First-principles data

crystal; space group; case; functional; D(E) averaged from about 0.4 eV below to about 0.4 eV above EF [states/eV per atom]
Ba2HgSn; P4/mmm, #123; -; HSE; 0.440
Sr2LiAgIn4Sn2; Amm2, #38; superlattice, 1/1 stacking; TASK; 0.168